First-principles data

Calculations on B trapped at a vacancy of Sc in ScAl (Pm-3m) (B next to 4 Al and 3 Sc) with r²SCAN yield a shortest B-Al distance of 2.16 Å, a shortest B-Sc distance of 2.69 Å and a distance of B from the nearest ideal Sc site (a vacated one) of 1.30 Å.